Computed values

| Crystal | Space group | Theory | Result |
|---|---|---|---|
| tetragonal MoPd<sub>5</sub>Cu<sub>4</sub> | P4/mmm | DFT-r2SCAN | mean Mo Bader volume 13.9 Å3; mean Pd Bader volume 15.6 Å3; mean Cu Bader volume 11.0 Å3 |
| hexagonal Cm(BF<sub>4</sub>)<sub>3</sub> | P6<sub>3</sub>/m | DFT-HSE06 | calculated E<sub>gap</sub> 7.97 eV |
| monoclinic CsCuIrS<sub>3</sub> | P2<sub>1</sub>/m | DFT-HSE06 | calculated E<sub>gap</sub> 0.00 eV |
| triclinic WSe<sub>6</sub>AtCl<sub>6</sub> | P-1 | r2SCAN+rVV10 | minimum Se–Se interatomic distance 2.29 Å; shortest W–Cl bond length 2.32 Å; shortest Se–At bond length 2.82 Å |